Computed values

Ru(CH3C(O)CHC(CH2)O)(acac) adsorbed on Ru(0001), acac: acetylacetonate / rev-vdW-DF2 / minimum Ru-Ru bond length between adsorbate and surface 2.49 Å / shortest interfacial C–Ru bond, adsorbate C to surface Ru 2.20 Å / shortest interfacial O–Ru bond, adsorbate O to surface Ru 2.14 Å / r_max(C–C), adsorbate-internal bonds 1.52 Å / longest Ru-O bond length in the adsorbate 2.06 Å / longest C-O bond length in the adsorbate 1.39 Å
ion-pair production in the gas phase (e + NbF5(C2H4) → C2H4⁺ + NbF5⁻ + e) / B2GP-PLYP-D3(BJ)//ωB97X-D3(BJ) (remark: not checked against measurements) / thermochemical onset at 0 K 8.80 eV
the third transition state in the aqueous cleavage of the Si-O bond of Si(OH)3-OSn(OH)3 (a cluster model of a silicate of Sn) by HF2⁻, 3 further explicit waters, etchant at 1 mol/L, associative path; at this point: 3 H transfers / ωB97M-V/SMD//B3LYP-D4 / Wiberg index of the scissile Si–O bond to the leaving group 0.73 / q_IAO(central Si) 1.90 e / net atomic charge of the leaving O from IAO population analysis -1.01 e
Pt [Fm-3m], substitutional manganese / PBEsol (remark: this method missed its lab check) / change in defect formation energy at -1.5% volumetric strain under hydrostatic deformation -55 meV / change in defect formation energy at +1.5% volumetric strain under hydrostatic deformation 47 meV / formation energy relative to the unstrained crystal at -2% biaxial strain in the (111) plane -43 meV / formation energy relative to the unstrained crystal at +2% biaxial strain in the (111) plane 68 meV / ΔE_f at -1% strain under uniaxial stress along [100] -6 meV / ΔE_f at +1% strain under uniaxial stress along [100] 6 meV
Si2H6* → SiH3SiH2* + H* on the Si/Ti-terminated C54-TiSi2(131) surface (lattice parameters a < b < c) / r2SCAN+rVV10//rev-vdW-DF2 (remark: the same calculation in rev-vdW-DF2 missed its lab check) / barrier height from the adsorbed reactant to the transition state 0.03 eV / transition-state energy referenced to the vapour-phase reactant -1.73 eV
chlorine incorporated in place of oxygen in a low-density amorphous InGaZnO4 network (mass density 5.24 g/cm³), O site, originally CN = 4 with r(O–Ga) = 1.86, 1.90 Å and r(O–Zn) = 2.03, 2.27 Å, E_C − E_F = 0, w.r.t. ½Cl2 and ½O2 / r2SCAN (remark: a learned potential made the glass; not checked against measurements; one site in one model; the ion has left its site, so it's more like an interstitial near a neutral vacancy; a lower form of another sort isn't counted) / ΔE_f (charge -1) 2.53 eV
GeH(GeH3)2-H + H2O2 reaction (Ge–H oxidation, aqueous, Ge cluster model), 1 further explicit water, etchant at 1 mol/L, one-step oxidation / PBE0-D3(BJ)/SMD//B3LYP-D4 (remark: this method missed its lab check; B3LYP-D4 and ωB97M-V disagree, so the saddle may be misplaced; ωB97M-V's barriers for Ge and SiGe are far above those from measured etch rates) / largest free energy barrier at 25 °C measured from the reactants or any preceding minimum 125.6 kJ/mol / log₁₀(k_TST/s⁻¹) per bond (25 °C, [etchant] = 1 M) -9.2
gas-phase reaction Zn(CH3)2 + CH3OH → Zn(CH3O)(CH3) + CH4 / r2SCAN-D4//ωB97X-D3(BJ) (remark: the same calculation in ωB97M-V missed its lab check on activation energies) / ΔH‡ (298 K, singlet path, vs. separated reactants) 49.0 kJ/mol
three-step Rh(EtCp)(chd)/CH3CH2I/H2 thermal ALD process for Rh on Rh(111), doses: 10 Pa for 2 s then 100 Pa for 10 s then 100 Pa for 10 s, with 5 s purges, chd: 1,3-cyclohexadiene / a mean-field microkinetic model on RPBE//rev-vdW-DF2 (worse than guessing on published processes) (remark: this model missed its lab check; the model has no sink for the precursor's carbon, so any that stays limits growth; no growth of Rh; that may be false, as this functional puts deposition too far uphill) / net Rh deposition per ALD cycle at 100 °C 0.00 atoms/nm² / net Rh deposition per ALD cycle at 200 °C 0.00 atoms/nm² / net Rh deposition per ALD cycle at 300 °C 0.00 atoms/nm² / net Rh deposition per ALD cycle at 400 °C 0.00 atoms/nm²
Ge(100)-(2×1):H with one H per dimer atom, reaction PH3 → PH2* + H*, surface cell area 1.28 nm² / optB88-vdW//r2SCAN+rVV10 (remark: not checked against measurements) / reaction energy before product desorption, relative to the separated reactants -0.20 eV
wurtzite GaN with Be on 4.17% of the cation sites and Sn on 4.17% of the cation sites, stress-free, one quasi-random Ga44Be2Sn2N48 cell, single domain / HSE06 (remark: not checked against measurements) / 33 component of the piezoelectric stress tensor e 0.77 C/m2 / 31 component of the piezoelectric stress tensor e -0.41 C/m2 / 15 component of the piezoelectric stress tensor e -0.28 C/m2 / effective thin-film piezoelectric coefficient e31,f -0.60 C/m2
amorphous SiO2 with 4.1 OH per nm², reaction O-H* + MoO2Cl2 → O-MoO2Cl* + HCl at a full inhibitor layer of trimethoxy(propyl)silane (bound by Si(nPr)(OMe)3 + H* → SiC5H13O2* + CH4O; 2.8 per nm²), 1.45 nm² cell / r2SCAN+rVV10 (remark: one patch of a glass that a learned potential made; the slab has a lower form) / partial charge of the reacting O atom at the transition state from Bader analysis -1.44 e / partial charge of the reacting H atom at the transition state from Bader analysis 0.49 e / partial charge of the reacting Mo atom at the transition state from Bader analysis 2.60 e / partial charge of the reacting Cl atom at the transition state from Bader analysis -0.53 e
gaseous Ni(EtCp)2, name: bis(ethylcyclopentadienyl)nickel / ωB97X-D3(BJ) / zero-point vibrational energy (ZPVE) 7.683 eV
H_O in the Pt(111)–m-HfO2(010)–Pt(111) capacitor stack, interface #1, 1.7 Å from the electrode's outermost atomic layer, first shell of 2 Hf and 1 Pt, 9.4×10¹³/cm² / r2SCAN (remark: one site in one model; only its sign was checked against measurements) / change in electron barrier height, ΔΦ_B,n (positive = higher EWF) -0.27 eV
gas-phase dissociative ionization e⁻ + GaH2Ph → GaHPh + H⁺ + 2 e⁻ / B2GP-PLYP-D3(BJ)//ωB97X-D3(BJ) (remark: not checked against measurements) / thermochemical onset at 0 K 16.97 eV
unsupported (-101) nanosheet comprising 8 cationic layers of m-HfO2 (P21/c), 35 Å² surface cell, 3 HF added to each of the top and bottom faces / PBEsol on r2SCAN+rVV10 geometries (remark: not checked against measurements; sensitive to the arrangement of H) / absolute value of the vacuum-level discontinuity across the film 0.00 eV